compound & space group & system & method & calculated E$_{g}$ [eV] & measured \\
\hline
tetragonal Fe$_{4}$Ag$_{5}$ & I4/mmm & at the lattice parameters of Fe$_{4}$Pt$_{5}$ & HSE06 & 0.00 & - \\
orthorhombic La$_{2}$NiZnSi$_{2}$ & Pmm2 & - & HISS & 0.00 & - \\
cubic Li$_{3}$TaTe$_{4}$ & P-43m & - & r²SCAN & 2.02 & - \\
GeSi3 & P2/m & -1.5% biaxial strain in the (010) plane, other dimensions held & HSE06 & 0.67 & - \\
orthorhombic ZrCd$_{2}$ & Fddd & - & r²SCAN & 0.00 & - \\
tetragonal ScGaAl$_{2}$N$_{4}$ & P-42m & -3% uniaxial strain parallel to [001] & DD-r2SCANH & 4.83 & - \\
rock-salt magnesium selenide & - & [110], [001] shear strain component = +1.8% & evGW@r2SCAN & 3.35 & unstrained MgSe (zinc blende, F-43m): band gap = 4.05 eV (300 K) \\
rhombohedral LAO & R-3c & +0.8% uniaxial strain parallel to [0001] & PBEsol+D3 & 3.74 & unstrained LaAlO3 (perovskite, R-3c): band gap = 5.6 eV \\